TiTaCu2Ge4 in P4mm was studied in mBEEF, where its N(E) within ~0.4 eV of EF equals 0.246 states/eV per atom.
Si6CSn4Ge in P1 was studied in r²SCAN, where its N(E) within ~0.4 eV of EF equals 0.061 states/eV per atom.
Within GGA-PBEsol, a V_{Se}[0] center (site 3 of 3) in Cd5HgS3Se3 in Cm (36-site supercell, all Δμ = 0 relative to the elemental phases) is found to have a ΔEf of 2.66 eV.
Within HSE06, a (001)-oriented surface of Sr-Zn-Ga compound SrZnGa2 in Cmcm (film thickness 6.7 Å) (remark: doubtful) is found to have a N(E) within ~0.2 eV of EF of 0.305 states/eV per atom.
Within rVV10, an ultrathin sheet of CrPO5 in P4/n (2L) is found to have a net magnetic moment μ of 0.14 μ_B/atom.
Ni2AgAl3 in P4/mmm was studied in r2SCAN+rVV10, where its ΔEf equals -0.46 eV atom⁻¹.
A Te_{Se} center (3-fold site) in Chevrel-phase Mo3Se4 (12.5% Te-doped) was studied in GGA-PBEsol, where its calculated widest band gap in the vicinity of the Fermi level equals 0.632 eV and its calculated energy of the lowest unoccupied state relative to the highest occupied state equals 0.000 eV. Experimentally, undoped Mo3Se4 (Chevrel phase, R-3) has a band gap of 0 eV (a metal, no gap).
hafnium niobium nitride (HfNb2N) in P4/nmm was studied in HLE17, where its N(E) within ~0.2 eV of EF equals 0.877 states/eV per atom.
the (010) BiSO3F surface in P2_1/m (film thickness 7.1 Å) was studied in HSE12+SOC, where its IP equals 7.46 eV.
Within GGA-PBEsol, the La-Al-Ga compound La3Al3Ga in Imm2 is found to have an average volume per atom of 26.4 A^3/atom.
Ti3Pt3Ge2Si in Imm2 was studied in GGA-PBEsol, where its bulk modulus B equals 171 GPa.
Within SCAN+rVV10, TaCoAl5 in P4/mmm is found to have a N(E) within ~0.4 eV of EF of 0.464 states/eV per atom.